First-principles data

Compound	Functional	Remark	Result
a single Cu adatom on Ru(0001) with In in a quarter of its top layer	RPBE	not checked against measurements; the added element's arrangement is assumed	hopping diffusion barrier in the easiest direction 0.536 eV
single W adatom on Cu(100) with Sn in a quarter of its top layer	r2SCAN+rVV10	not checked against measurements; the adatom is metastable, as it's lower once it enters or rearranges the surface; the added element's arrangement is assumed	hopping diffusion barrier in the easiest direction 0.350 eV; barrier for exchange with a surface atom 0.008 eV